α-cristobalite SiO2(101) with 4.9 single silanols per nm², band of the rock of CH3 bonded to Si (mixed with the antisymmetric Si-C stretch of CH3 bonded to Si; the 2nd highest in wavenumber of 3 such; 2 modes per cell) at the reacting site before the step O-SiMe3* + SiCl4 → O-SiCl3* + SiMe3Cl (earlier: SiMe3(NMe2) binds at O-H and loses NMe2 as HNMe2), 1.6 nm² cell / HSE06-D3(BJ) (remark: such values missed their lab check in r2SCAN+rVV10) / intensity-weighted mean harmonic frequency 769 1/cm